Simulation summary

Electrons in Ba2ZnN2 (I4/mmm) was studied in r2SCAN with spin–orbit coupling (remark: The undoped crystal's own electrons and holes change the coefficient by 10 μV/K or more up to 10¹⁸ per cm³ at 600 K and up to 10¹⁹ at 900 K, and the second set's often at heavier doping and lower temperature too. Those values hang on the gap, and on giving electrons and holes the same relaxation time. r2SCAN usually makes a gap too narrow. HSE06 gives these bands a gap of 1.21 eV), where its Seebeck coefficient S at T = 900 K and doping concentration 1e+18 cm⁻³ equals -181 μV K⁻¹, its Seebeck coefficient S at T = 900 K and doping concentration 1e+19 cm⁻³ equals -386 μV K⁻¹, its Seebeck coefficient S at T = 900 K and doping concentration 1e+20 cm⁻³ equals -276 μV K⁻¹ and its Seebeck coefficient S at T = 900 K and doping concentration 1e+21 cm⁻³ equals -102 μV K⁻¹.
Within r²SCAN, Ti2Ga3 (#83) is found to have a maximum phonon frequency of 303 cm-1, a phonon band centre of 188 cm-1, a Debye temperature θD from the average phonon frequency of 361 K, a largest phonon band gap of 0 cm-1, a ZPVE of 35.0 meV per atom and a cV(298 K) of 0.380 kJ/(kg K).
Ge(BF4)2 (#5) was studied in r2SCAN+rVV10 and r2SCAN, where its elastic tensor component C46 equals -0.3 GPa.
Within r²SCAN, CaMg2WN4 (#31) is found to have a ν of the strongest IR band of 746 cm-1, a maximum IR mode intensity of 1945 km/mol, an infrared intensity sum of 7741 km/mol and an ωLO,max of 930 cm-1.
Within r²SCAN, Co2Al5 (#194) (remark: without LO-TO splitting) is found to have a highest phonon wavenumber at q = 0 (without LO–TO splitting) of 469 cm-1.
Within r2SCAN with spin–orbit coupling, electrons as charge carriers in ordered Ba0.5Ca0.5As (#189) (remark: The undoped crystal's own electrons and holes change the coefficient by 10 μV/K or more up to 10¹⁸ per cm³ at 300 K, up to 10¹⁹ at 600 K and up to 10²⁰ at 900 K, and the second set's often at heavier doping and lower temperature too. Those values hang on the gap, and on giving electrons and holes the same relaxation time. r2SCAN usually makes a gap too narrow. HSE06 gives these bands a gap of 0.46 eV) is found to have a Seebeck coefficient S at T = 900 K and doping concentration 1e+18 cm⁻³ of -172 μV K⁻¹, a Seebeck coefficient S at T = 900 K and doping concentration 1e+19 cm⁻³ of -183 μV K⁻¹, a Seebeck coefficient S at T = 900 K and doping concentration 1e+20 cm⁻³ of -206 μV K⁻¹ and a Seebeck coefficient S at T = 900 K and doping concentration 1e+21 cm⁻³ of -53 μV K⁻¹.
Within r²SCAN, CuSnF6 (#2) (evaluated at temperature T = 300 K) is found to have an a-axis lattice thermal conductivity of a single 100 nm grain of 3.5 W/m·K, an intragranular κ_lat along the b axis (grain size 100 nm) of 2.9 W/m·K and a grain-interior phonon thermal conductivity parallel to c at 100 nm grain size of 4.4 W/m·K.
BaSrLaWO6 (#2) was studied in r2SCAN+U, where its √⟨u²⟩ per Cartesian component for Ba at 298 K equals 0.092 angstrom, its √⟨u²⟩ per Cartesian component for Sr at 298 K equals 0.117 angstrom, its √⟨u²⟩ per Cartesian component for La at 298 K equals 0.077 angstrom, its √⟨u²⟩ per Cartesian component for W at 298 K equals 0.062 angstrom and its √⟨u²⟩ per Cartesian component for O at 298 K equals 0.111 angstrom.
Within r2SCAN+U, distorted infinite-layer CaFeO2 is found to have a u_rms,∥c(Ca, 298 K) of 0.084 angstrom, a root-mean-square displacement of calcium perpendicular to the c axis at 298 K of 0.081 angstrom, a u_rms,∥c(Fe, 298 K) of 0.094 angstrom, a root-mean-square displacement of iron perpendicular to the c axis at 298 K of 0.066 angstrom, a u_rms,∥c(O, 298 K) of 0.106 angstrom and a root-mean-square displacement of oxygen perpendicular to the c axis at 298 K of 0.075 angstrom.
Within r2SCAN+rVV10, AlPSe4 (#23) (evaluated at temperature T = 300 K) is found to have an ω at 50% κph accumulation of 64 cm-1 and an ω at 90% κph accumulation of 180 cm-1.
Within r2SCAN+rVV10, Sr3US6 (R-3c) is found to have a phonon free energy at 50 K of 31 meV per atom, a phonon free energy at 100 K of 27 meV per atom, a phonon free energy at 200 K of 7 meV per atom, a phonon free energy at 298 K of -24 meV per atom, a phonon free energy at 600 K of -160 meV per atom and a phonon free energy at 1000 K of -401 meV per atom.
Within HSE06 with spin–orbit coupling, holes in chalcopyrite ZnGeP2 (I-42d) is found to have a maximum PF/τ at 300 K with a Seebeck coefficient of at least 100 μV/K in magnitude of 14 ×10¹⁰ W/(m K² s).
orthorhombic NdCrO3 was studied in r2SCAN+U, where its r.m.s. amplitude of vibration of neodymium parallel to the a axis at 298 K equals 0.067 angstrom, its square root of the b-axis mean-square displacement of Nd at 298 K equals 0.063 angstrom, its u_rms,∥c(Nd, 298 K) equals 0.065 angstrom, its r.m.s. amplitude of vibration of chromium parallel to the a axis at 298 K equals 0.053 angstrom, its square root of the b-axis mean-square displacement of Cr at 298 K equals 0.052 angstrom and its u_rms,∥c(Cr, 298 K) equals 0.053 angstrom.
Within r2SCAN+rVV10, Ba2VS4 (#11) is found to have a volume per atom of 27.0 Å³ per atom.
Within r2SCAN+rVV10, tetragonal CsAuCl3 perovskite (#139) is found to have a u_rms,∥c(Cs, 298 K) of 0.182 angstrom, a root-mean-square displacement of cesium perpendicular to the c axis at 298 K of 0.175 angstrom, a u_rms,∥c(Au, 298 K) of 0.121 angstrom, a root-mean-square displacement of gold perpendicular to the c axis at 298 K of 0.128 angstrom, a u_rms,∥c(Cl, 298 K) of 0.165 angstrom and a root-mean-square displacement of chlorine perpendicular to the c axis at 298 K of 0.167 angstrom.
LiEuP4O12 (#15) (evaluated at temperature T = 300 K) was studied in r²SCAN, where its frequency at 50% cumulative lattice thermal conductivity for 100 nm grains equals 59 cm-1 and its frequency at 90% cumulative lattice thermal conductivity for 100 nm grains equals 330 cm-1.